1. monoclinic Sb₃O₃(BO₃) (P2₁), (001) surface: r²SCAN+rVV10 surface energy 0.14 J/m²
2. cubic ZnPt₃O₄(110) surface (P4̄3n): DFT-r2SCAN surface energy 1.03 J/m²
3. SrLa4Pb2GeBi (C2/m), (20-1) surface: DFT-r2SCAN surface energy 0.87 J/m²
4. triclinic Hg₂VO₃(012) surface (P1̄): DFT-r2SCAN surface energy 0.25 J/m²